First-principles data

When the Ge_Al–La_Al pair in corundum (Al2O3) (charge +2, spin 1/2, about C1 symmetry, nucleus: O with 4 Al at 1.86 to 1.98 Å, 2.57 Å from the atom with the most spin) is calculated with DD-PBE0 on HSE06 geometries, the isotropic part of the ¹⁷O hyperfine tensor is -4.02 MHz, the ¹⁷O dipolar hyperfine coupling T (A∥ = a_iso + 2T) is -4.64 MHz, the nuclear quadrupole coupling constant of ¹⁷O is 2.19 MHz and the spin-up minus spin-down electron count in the atom's Voronoi cell is 0.024 electrons.